Computed values

| Compound | Space group | Method | Result | observed |
|---|---|---|---|---|
| indium monoantimonide-IV | Cmcm | r²SCAN+rVV10 | theoretical density 7.03 g/cm^3; ΔE vs. competing phases 136 meV per atom; atomization energy per atom 2.79 eV per atom; electronic DOS g(E_F) 0.32 per eV per atom | InSb (F-43m): density 5.78 g/cm³ (300 K), cohesive energy 2.81 eV per atom (heats of formation) |
| rhombohedral Zn9Ge8Ta2O30 | R3 | r2SCAN | theoretical density 6.73 g/cm^3; ΔE vs. competing phases 39 meV per atom; atomization energy per atom 4.89 eV per atom | - |